DFT results

PBE run on Ba3In2O6 (space group I4/mmm), -1.6% (100) biaxial strain finished: hole eff. mass (directional harmonic avg.) = 1.057 m_e, E_strained − E_unstrained = 3.090 meV/atom, average in-plane normal stress (+ tensile, − compressive) = -1.831 GPa
rev-vdW-DF2 run on Ge2BiSb3Te8 (space group Pm), -0.75% biaxial strain in the (001) plane (remark: doubtful: the gap is so narrow that the bands may be inverted) finished: hole eff. mass (directional harmonic avg.) = 0.172 m_e
mBJ run on Cd4ZnS3Se2 (space group R3m) finished: hole eff. mass (directional harmonic avg.) = 0.584 m_e
r2SCAN run on ordered Cd0.5Zn0.5S (space group P-4m2) finished: hole eff. mass (directional harmonic avg.) = 0.381 m_e